WS2 (P63/mmc), +2.4% biaxial strain in the (0001) plane, other dimensions held by GFN1-xTB (tight binding) -> total energy per atom referenced to zero strain 14.28 meV/atom, mean in-plane stress σ∥ (positive = tensile) 5.324 GPa
HfMoN2 (P-6m2, no. 187), +1% equibiaxial strain in (11-20) by GGA-PBEsol -> (11-20) out-of-plane strain -0.882 %
PbTiO3 (Pm-3m, no. 221), in the unit cell of PbZrO3 by r²SCAN -> Hill-averaged shear modulus GH 58.42 GPa, aggregate Young's modulus Y (VRH) 142.2 GPa, elastic tensor component C11 131.1 GPa, elastic tensor component C12 59.89 GPa, elastic tensor component C44 81.37 GPa; vs experiment: unstrained PbTiO3 (P4mm): Young's modulus 81 GPa (298 K); unstrained PbTiO3 (cubic paraelectric, Pm-3m): C11 234 GPa (783 K), C44 62 GPa (783 K)
RbCuScN2 (P-4m2, no. 115), +3% uniaxial deformation along [100] by DFT-LDA -> magnetization M 0.00 Bohr magnetons per atom
EuCo3Ag2 (P6/mmm, no. 191) by PET-OMat-S (machine-learned potential) -> Hill-averaged shear modulus GH 47.13 GPa, aggregate Young's modulus Y (VRH) 121.6 GPa, elastic tensor component C11 163.7 GPa, elastic tensor component C12 74.12 GPa, elastic tensor component C13 50.59 GPa, elastic tensor component C33 189.2 GPa
Ga2AlAs3 (Cm, no. 8) by HSE06@PBE -> theoretical bandgap 1.52 eV
Ag3SI (R3) by GGA-PBE -> theoretical bandgap 0.51 eV; vs experiment: Ag3SI (β, Pm-3m): optical gap 1.11 eV (298 K, annealed, photoacoustic spectroscopy)
Sc8P3I3 (C2/m, no. 12), -0.5% uniaxial deformation along [001] by SevenNet-0 (machine-learned potential) -> total energy per atom referenced to zero strain 0.089 meV/atom, tension-positive uniaxial stress -0.273 GPa
ordered In0.25Ga0.25Sc0.5N (P3m1, no. 156), P3m1 ordering, 30% unlike pairs by GGA-PBEsol -> volume per atom 13.7 Å3/atom
GaInAsSb (R3m) by rev-vdW-DF2 -> near-Fermi-level density of states (DOS, window half-width ≈ 0.2 eV) 0.139 states/eV per atom
BaMnPAs (I4/mmm, no. 139) by GGA-PBEsol -> lattice constant a 3.917 Å, lattice parameter c 23.09 Å, density 5.590 g cm⁻³, mean nearest-neighbour (NN) spacing 2.687 Å, min. Mn–1NN distance 2.335 Å, maximum first-shell Mn–neighbour separation r_max 2.335 Å
InVTe4 (P-6m2, no. 187) by DFT-LDA (remark: doubtful) -> theoretical bandgap 0.00 eV